Computed values

ZrScAgHg5 [Amm2] by r2SCAN -> density of electronic states g(E) within roughly 0.4 eV on either side of the Fermi level 0.565 states/eV per atom, formation energy referenced to the P-6m2 phases of ZrScHg$_6$ and ZrScAg$_6$ -16.58 meV atom⁻¹
HfS$_{16}$Sn$_3$Zr$_4$ [C2/m, No. 12] by rev-vdW-DF2 -> formation energy referenced to the P2/m phases of HfZrS$_4$ and SnZrS$_4$ 8.570 meV atom⁻¹